IrPt10Rh [I4/mmm], +1.5% biaxial strain in the (001) plane | PBEsol | electronic DOS in a window of about ±0.4 eV centered on the Fermi energy 1.476 states/eV per atom | ΔE vs. the undeformed cell 6.577 meV per atom | average in-plane stress (tensile positive) 4.412 GPa
Cu2Hf2Ta3Zr [I4mm] | BEEF-vdW | electronic DOS in a window of about ±0.4 eV centered on the Fermi energy 0.996 states/eV per atom | mixing enthalpy with respect to P4/mmm HfZr2Cu and P4/mmm HfTa2Cu 32.21 meV per atom